DFT results

We ran r²SCAN+U on the scandium chromium vanadium oxide ScCrV$_2$O$_6$ [P1] and found that its mean spins with what they induce (Cr) is 3 μB.